Simulation summary

| Crystal | Symmetry | System | Functional | Isotropic on-site force constant of As [eV/Å²] |
|---|---|---|---|---|
| zinc-blende InP | F-43m | As on In's site, charge +2 | r2SCAN | 10.8 |